Simulation summary

When hexagonal LiO(10-12) covered by cubic BaMoO<sub>3</sub>(100) is calculated with r2SCAN+rVV10 (remark: this method failed a lab check: work of separation), the separation work is 3.52 J/m2.
When the Al<sub>0.25</sub>Ga<sub>0.75</sub>As<sub>0.875</sub>Sb<sub>0.125</sub>/Ga<sub>0.875</sub>In<sub>0.125</sub>As heterojunction on a (001) GaAs substrate is calculated with HSE06 + SOC, the CBO (Ga0.875In0.125As relative to Al0.25Ga0.75As0.875Sb0.125) is -0.363 eV, the VBO (Al0.25Ga0.75As0.875Sb0.125 relative to Ga0.875In0.125As) is 0.028 eV, the calculated band gap of Al<sub>0.25</sub>Ga<sub>0.75</sub>As<sub>0.875</sub>Sb<sub>0.125</sub> is 1.424 eV and the calculated band gap of Ga0.875In0.125As is 1.089 eV.
When the Al0.4375In0.5625As/AlSb0.5625As0.4375 heterojunction on a (001) Al0.4375In0.5625As substrate is calculated with HSE06 + SOC, the CBO (AlSb0.5625As0.4375 relative to Al0.4375In0.5625As) is 0.508 eV, the VBO (Al0.4375In0.5625As relative to AlSb0.5625As0.4375) is -0.285 eV, the calculated band gap of Al0.4375In0.5625As is 1.286 eV and the calculated band gap of AlSb0.5625As0.4375 is 1.509 eV.
When a W/CdS(000-1) Schottky contact is calculated with r2SCAN, the interfacial energy σ is 1.23 J/m2.
When tetragonal CdGeAs<sub>2</sub>(100) on cubic CdS(100), fit 2 is calculated with r2SCAN+rVV10 (remark: not checked against measurements), the VBO (CdGeAs<sub>2</sub> relative to CdS) is 1.00 eV and the CBO (CdGeAs<sub>2</sub> relative to CdS) is -0.40 eV.
We ran HSE06 + SOC on the Hg<sub>0.375</sub>Zn<sub>0.4375</sub>Cd<sub>0.1875</sub>S/ZnSe<sub>0.9375</sub>S<sub>0.0625</sub> heterojunction on a (001) GaAs substrate and found that its CBO (ZnSe0.9375S0.0625 relative to Hg0.375Zn0.4375Cd0.1875S) is 0.955 eV, its VBO (Hg0.375Zn0.4375Cd0.1875S relative to ZnSe0.9375S0.0625) is -0.335 eV, its calculated band gap of Hg<sub>0.375</sub>Zn<sub>0.4375</sub>Cd<sub>0.1875</sub>S is 1.720 eV and its calculated band gap of ZnSe0.9375S0.0625 is 2.340 eV.
We ran r2SCAN on a ZrB<sub>12</sub>/GaAs(110) Schottky contact and found that its interfacial energy σ is 1.58 J/m2.
When tetragonal TaMoN(001) covered by hexagonal AlTi<sub>4</sub>N<sub>3</sub>(0001) is calculated with r2SCAN+rVV10, the separation work is 3.31 J/m2, the minimum interfacial distance is 2.12 Å and the Φ(AlTi<sub>4</sub>N<sub>3</sub>) − Φ(TaMoN) is 2.17 eV.
When W on CdSe(000-1) is calculated with r2SCAN with HSE06 band edges (remark: this method failed a lab check: a barrier's change between two contacts on one III–V crystal; this method failed a lab check: a barrier's change between two nitrides or other such compounds on Si or Ge), the barrier height Φ<sub>Bn</sub> is 0.47 eV and the barrier height Φ<sub>Bp</sub> is 0.95 eV.
We ran r2SCAN+rVV10 on Au(001) on CaWO4(001) (scheelite structure) and found that its interfacial separation is 2.55 Å.
When crystalline Pt on amorphous HfO2 with 2 O/nm² between them is calculated with r2SCAN (remark: a learned potential made the glass; this method failed its lab check), the effective gate work function φ<sub>m</sub>,eff is 5.837 eV.
When a Ni<sub>2</sub>In/AlP(110) Schottky contact is calculated with r2SCAN with HSE06 band edges (remark: this method failed its lab check), the barrier height Φ<sub>Bn</sub> is 0.82 eV and the barrier height Φ<sub>Bp</sub> is 1.44 eV.